Calculated properties

BCl$_3$ adsorbate on a clean NiAl(110) substrate, molecularly adsorbed at 1.08 per nm² by r2SCAN+rVV10 (remark: this method missed its lab check) -> energy of adsorption, negative when adsorption is favorable -0.67 eV
SiO$_2$(101) surface (α-cristobalite) bearing 4.9 OH/nm² as single silanols, reaction O-H* + SiMe2(NMe2)2 → O-SiMe2(NMe2)* + HNMe2 (first ligand exchange), 1.63 nm² simulation cell by RPBE//r2SCAN+rVV10 (remark: not checked against measurements; includes a rearrangement after desorption; the by-product is still bonded) -> product desorption energy -1.50 eV
HfZrO4 in Pc, Ge migration by the interstitial mechanism, an ordered alloy, path: the lowest for long-range travel along one line, charge 0 by DFT-PBEsol (remark: not checked against measurements) -> diffusion barrier 1.38 eV
atomic C on the Ni/Si-terminated NiSi(111) surface, axes b < a < c, 1.3 C atoms/nm², most stable site by rev-vdW-DF2 -> maximum host-atom displacement 0.51 Å, lattice distortion energy of the host 0.72 eV
an adlayer of atomic Cl on Si-terminated HfSi(210) (axes b < c < a), 1.07 nm² cell by rev-vdW-DF2 (remark: not checked against measurements; at best metastable in rev-vdW-DF2; may be far too high, as forms that rebuild the surface were set aside) -> integral formation energy per adsorbate at 13.1 nm⁻², referred to gaseous Cl$_2$ -1.43 eV
monoclinic HfO$_2$, technetium-for-hafnium substitution, spin-polarized, total moment 0 μB at charge state -3 and 1 μB at charge state -4, not the lowest-energy structure but a metastable one at charge state -3 by DFT-r2SCAN (remark: one charge is never the lowest (negative U); a lower electronic state was found; the host also self-traps holes; such barriers missed their lab check, and real ones can be far lower) -> Marcus-theory energy barrier to hole capture, initial charge -4 1.18 eV
amorphous In-Ga-Zn oxide (In:Ga:Zn = 5:1:6), O atom (bonded to 1 In and 2 Zn; 2.90 Å from the defect) at an O vacancy holding one H (charge +1; as H on metal; the missing O was bonded to 1 In, 1 Ga and 1 Zn; nearest metals Ga at 1.8 Å, Zn at 2.0 Å, In at 2.5 Å, Zn at 3.3 Å and In at 3.8 Å) by LAK on r2SCAN geometries (remark: such values missed their lab check; a learned potential made the glass) -> C_Q(¹⁷O) 2.99 MHz
gas-phase reaction Mg(acac)2(NMe3) → Mg(acac)2 + NMe3, acac: acetylacetonato by a collision-limit estimate on r2SCAN-D4//PBE0-D3(BJ) (remark: not checked against measurements) -> log10(k∞,max/s⁻¹) at 200 °C 11.0, log10(k∞,max/s⁻¹) at 300 °C 12.3
a-Si$_3$N$_4$ slab terminated by NH$_2$ (4.3 nm⁻²) and NH (4.3 nm⁻²), reaction N-H* + RuCp2 → N-Ru(C5H5)* + CpH (RuCp2 = bis(cyclopentadienyl)ruthenium) at a full inhibitor layer of acetic acid (bound by AcOH + NH2* → C2H3O2* + NH3; 4.3 per nm²), less one molecule per cell,, 1.16 nm² slab cell, gas phase at 10 Pa by transition-state theory on r2SCAN+rVV10 (remark: not checked against measurements; its edge-sharing tetrahedra may be unusually reactive; one patch of a glass that a learned potential made; the slab has a lower form; with estimated vibrations) -> log10 of the site-normalised net rate (s⁻¹) at 150 °C, parallel reactions not considered -30.4, log10 of the site-normalised net rate (s⁻¹) at 250 °C, parallel reactions not considered -24.7, log10 of the site-normalised net rate (s⁻¹) at 350 °C, parallel reactions not considered -20.8
the reaction AlHCl* → AlH* + Cl* on Rh(111) by rev-vdW-DF2 (remark: this method missed its lab check; a bond is so stretched that an adsorbate may be little more than its pieces; the barrier may be far too high, as the path may not begin at the reactant's lowest pose) -> E$_{TS}$ − E$_{IS}$, with the adsorbed reactant as initial state 0.96 eV
neutral hydrolysis of the Si–O bond in SiF$_3$-OPO(OH)$_2$ (a cluster model of phosphosilicate glass) in aqueous solution, microsolvated by 3 additional waters, in pure water, associative channel by ωB97M-V/C-PCM//B3LYP-D4 (remark: this method missed its lab check; the change with temperature is unreliable) -> log10 of the reaction rate per bond in 1/s from the Eyring equation for pure water at 80 °C 10.3, log10 of the reaction rate per bond in 1/s from the Eyring equation for pure water at 160 °C 9.1
cubic TiN in Fm-3m, uniaxial strain ⊥ (111), zero transverse strain by DFT-r2SCAN (remark: past the first instability in r2SCAN) -> energy relative to the unstrained structure at 33% tensile strain 1173.2 meV atom⁻¹, energy relative to the unstrained structure at 36% tensile strain 1348.2 meV atom⁻¹, energy relative to the unstrained structure at 39% tensile strain 1527.9 meV atom⁻¹, energy relative to the unstrained structure at 42% tensile strain 1710.7 meV atom⁻¹, energy relative to the unstrained structure at 45% tensile strain 1895.1 meV atom⁻¹, energy relative to the unstrained structure at 48% tensile strain 2079.5 meV atom⁻¹
the L12 Al3Sc(111) / 6 atomic planes of rock-salt TiN(001) / L12 Al3Sc(111) junction, listed from the bottom up, matched at 3:10:3 surface cells, strained by up to 2.3%, close-packed rows parallel, the two leads aligned by r2SCAN + Landauer transport (remark: this method missed its lab check on sharp joins of pure metals; an idealized interface) -> area-specific resistance 4.57 fΩ m², average electron reflection coefficient 71.2 %, Landauer conductance divided by cross-sectional area 0.1559 ×10¹⁵ S/m²
hexagonal close-packed Zn, r²SCAN geometry by PBEsol + Boltzmann transport with a constant relaxation time (remark: the same calculation in r2SCAN missed its lab check on Hall coefficients for a constant mean free path; a component's sign depends on the scattering that is assumed) -> low-field ordinary Hall constant at 295 K for a field applied along the a direction (positive if hole-like) -0.471 ×10⁻¹⁰ m³/C, ordinary weak-field Hall coefficient at 295 K with the field along the c axis (negative for electron-like carriers) 1.70 ×10⁻¹⁰ m³/C, direction-averaged initial slope dρ_H/dB of the ordinary Hall resistivity at 295 K (negative if electron-like) 0.253 ×10⁻¹⁰ m³/C
Al(EtCp) adsorbed on Al/Ir-terminated IrAl(110) by detailed balance with unit sticking on r2SCAN+rVV10//rev-vdW-DF2 (remark: the same calculation in rev-vdW-DF2 missed its lab check on binding energies) -> desorption rate constant at 200 °C, log10(k/s⁻¹) -25.3, desorption rate constant at 300 °C, log10(k/s⁻¹) -17.8, desorption rate constant at 400 °C, log10(k/s⁻¹) -12.5
bare Si(100), with buckled dimers (p(2×2)), C atom (bonded to H, O and 2 C) of intact adsorbed iPrOH, coverage 0.85 per nm² by PBEsol ΔSCF on r2SCAN+rVV10 geometries (remark: not checked against measurements; less sure, as electrons probably drifted into a level that the hole pulls down) -> core-level C 1s binding-energy shift (relative to C bonded to H, O and 2 C in gaseous iPrOH) -0.02 eV
SrIn in Fdd2, r2SCAN structure, axes c < a < b by r2SCAN + spin-orbit coupling + Boltzmann transport with a constant mean free path (remark: not checked against measurements; its Fermi surface is small, so slight doping could change this greatly) -> three-axis-averaged transverse orbital Δρ/ρ(0) at Bℓ = 100 T nm (ℓ the mean free path) 3.8 %, three-axis-averaged transverse orbital Δρ/ρ(0) at Bℓ = 1000 T nm (ℓ the mean free path) 140 %, relative resistivity change from orbital motion in a longitudinal magnetic field, averaged over three axes at Bℓ = 100 T nm 1.3 %, relative resistivity change from orbital motion in a longitudinal magnetic field, averaged over three axes at Bℓ = 1000 T nm 21 %
3C-SiC:Ge (F-43m, [Ge] = 1.8×10²¹ cm⁻³, 3.7% of C sites), neutral dopants in a periodic supercell, undoped r2SCAN lattice parameters, without SOC by TASK on r2SCAN geometries (remark: not checked against measurements) -> theoretical intrinsic band gap of the host material 1.990 eV, theoretical bandgap from the top of the filled bands to the bottom of the empty bands in the doped cell, on the sampled k-mesh 1.106 eV
hydrolytic Si–N scission by the acid H$_3$O⁺(aq) in a Si(NHSiH$_3$)$_2$(NH$_2$)-NH$_2$ cluster representing silicon nitride, explicit solvation by 3 further H2O, 1 mol dm⁻³ etchant, associative mechanism as an alternative to the lowest route found by ωB97M-V/SMD//B3LYP-D4 (remark: this method missed its lab check; ωB97M-V's Si-N barriers are far below those from measured etch rates) -> effective activation Gibbs energy at 25 °C (maximum rise above the lowest preceding minimum, reactants included) 21.2 kJ/mol
rock-salt MgO, substitutional germanium on the magnesium site ($\mathrm{Ge_{Mg}}$), ground-state structure at each charge state q by DFT-r2SCAN (remark: not checked against measurements) -> trace of the relaxation volume tensor for q = +2, E$_F$ at the VBM 1.6 Å^3, relaxation volume at charge +2, Fermi level at the bottom of the conduction band 21.2 Å^3, dE_f/dε_∥ ((001) biaxial strain, tension positive, charge state +2, E$_F$ = E$_{VBM}$) -22 meV/%, first derivative of the defect formation energy with respect to tensile strain, [110] uniaxial stress, q = +2, Fermi level pinned at the top of the valence band -11 meV/%
bare ruthenium(0001), bis(ethylcyclopentadienyl)ruthenium adsorbed on a full inhibitor layer of butylphosphonic acid (bound by BuPO3H2 → PC4H10O3* + ½ H2; 5.7 per nm²), less one molecule per cell,, 1.57 nm² periodic slab model by optB88-vdW//r2SCAN+rVV10 (remark: not checked against measurements; the reference layer relaxed to a lower form) -> molecular adsorption energy, E(surface + molecule) − E(surface) − E(molecule) -0.95 eV
reaction 2 PtCl2(CO)2(g) + 4 Si2Cl6(g) → Pt2Si(s) + 7 SiCl4(g) + 4 CO(g) by r2SCAN+rVV10//rev-vdW-DF2 (remark: this method missed its lab check, putting depositions too far uphill) -> reaction energy from total electronic energies -3.67 eV, Gibbs free energy of reaction at 200 °C and 1 bar partial pressure of each gas -6.81 eV, Gibbs free energy of reaction at 300 °C and 1 bar partial pressure of each gas -7.39 eV, Gibbs free energy of reaction at 400 °C and 1 bar partial pressure of each gas -7.95 eV
reaction MoCp2* → Mo(Cp)* + (Cp)* on Si-terminated tetragonal MoSi2(112) by rev-vdW-DF2 (remark: the saddle is mainly another motion than the bond's breaking) -> length of the breaking Mo-C bond in the transition state 2.69 Å, ν$_{imag}$ of the transition state (magnitude, slab frozen) 149 cm⁻¹, q$_{ads}$(TS), net Bader charge -0.55 e, ZPE difference between transition state and initial state -0.04 eV
atomic H adsorbate on a free-standing single layer of WS$_2$, coverage of 0.72 nm⁻² by r2SCAN+rVV10 (remark: not checked against measurements) -> energy of adsorption, negative when adsorption is favorable -0.46 eV, ΔE$_{ads}$ relative to ½ H$_2$(g) 1.88 eV
H$_2$(ad) → 2 H(ad) on Ir(111) (EtCp precoverage: 2.5 nm⁻²), periodic surface cell of 1.61 square nanometres by harmonic transition-state theory on rev-vdW-DF2 (remark: this method missed its lab check on clean surfaces' barriers; it may split as it lands; the saddle is mainly another motion than the bond's breaking) -> log10 of the forward rate coefficient in s⁻¹ at 200 °C 7.5, log10 of the forward rate coefficient in s⁻¹ at 300 °C 8.3, log10 of the forward rate coefficient in s⁻¹ at 400 °C 8.8
amorphous InGaZnO4, In atom (bonded to 5 O; 3.02 Å from the defect) at interstitial H (charge -1; as a hydroxyl; nearest metals Ga at 2.2 Å, Ga at 2.5 Å, Ga at 2.7 Å, Zn at 2.8 Å and In at 3.0 Å) by DFT-r2SCAN (remark: not checked against measurements; a learned potential made the glass; metals trap two of the electrons, and in HSE06 such forms are almost never as stable as charge +1; includes a lasting rearrangement of the glass; without the cell's charged background, about 0.2 eV higher per unit of positive charge; with the core hole its sign may differ) -> initial-state contribution to the In 1s binding energy shift from the average over In atoms in the defect-free film -0.35 eV, ΔE$_B$(In 1s, initial state) with respect to the same site in the defect-free cell -0.28 eV
anti-aligned bilayer SnS$_2$ under interlayer sliding (initial stacking AbC AcB, final stacking AbC BaC), at 4 GPa vertical pressure, sites listed from the bottom up, capitals for anions by rev-vdW-DF2 (remark: not checked against measurements) -> a (constrained to the monolayer lattice constant a$_{ML}$) 3.676 Å, change in the electrostatic potential step (top vacuum minus bottom vacuum) -122.5 mV, 2D ferroelectric polarization (half the magnitude of the out-of-plane dipole change per area on switching) 0.542 pC/m, monolayer C$_{11}$^2D 72.2 N/m, monolayer C$_{12}$^2D 17.1 N/m
OSiO on Al-terminated Al$_3$Ta(110) by optB88-vdW//rev-vdW-DF2 (remark: the same calculation in rev-vdW-DF2 missed its lab check) -> ΔE$_f$ (vs. H$_2$O(g), SiH$_4$(g), H$_2$(g)) -3.20 eV
(100)-oriented Si$_{0.5}$Ge$_{0.5}$ with a bare surface (tilted dimers, p(2×2) superstructure), surface Si atom (bonded to 3 Ge, and to C of the adsorbate; 0.4 Å below the adsorbate-free surface's top heavy atom) beside reacted AlMe3 (split into C2H6Al (on Ge and Si) and CH3 (on Si)), surface coverage 0.82 nm⁻² by r2SCAN on r2SCAN+rVV10 geometries (remark: one random arrangement of the alloy; other products may be lower) -> ground-state QTAIM charge of Si 1.05 e, final-state Bader charge of Si, including the core-hole charge 0.02 e
zinc-blende InP in F-43m, phosphorus vacancy defect ($\mathrm{Vac_{P}}$), charge +2, spin 1/2, about C3v symmetry, nucleus: In with 4 P at 2.55 to 2.59 Å, 3.98 Å from the atom with the most spin, mean of 6 alike by r2SCAN on HSE06 geometries (remark: this charge is never the stable one; the isotropic part lacks core polarization; in a test radical the isotropic part was over 25% off the all-electron value) -> isotropic hyperfine coupling constant a$_{iso}$ for ¹¹⁵In 30.0 MHz, ¹¹⁵In anisotropic HF coupling A$_{aniso}$ (A∥ = A$_{iso}$ + 2A_aniso) 2.22 MHz
amorphous In-Ga-Zn oxide (In:Ga:Zn = 4:2:3), H atom (neighbours In at 1.83 Å (which has 5 O), In at 2.14 Å (5 O); nearest O at 2.48 and 2.49 Å) at interstitial H (charge -1; as H on metal; nearest metals In at 1.8 Å, In at 2.1 Å, Zn at 2.5 Å, Ga at 2.5 Å and Zn at 3.2 Å) by HSE06 on r2SCAN geometries (remark: such values missed their lab check, which had only other elements; a learned potential made the glass; usually not the lowest form at this charge) -> ²H quadrupolar coupling constant (C_Q) 0.061 MHz, electric-field-gradient (EFG) asymmetry η 0.01
gaseous Zr(NMe2), name: (dimethylamido)zirconium by ωB97M-V//ωB97X-D3(BJ) (remark: a ground state's spin is unsure) -> Zr 5s character of the orbital vacated on vertical ionization 86 %, Zr 4d character of the orbital vacated on vertical ionization 9 %, proportion of the orbital vacated on vertical ionisation lying outside the occupied shells of the free atoms 4 %, rms radius of the hole orbital for vertical ionization 2.1 Å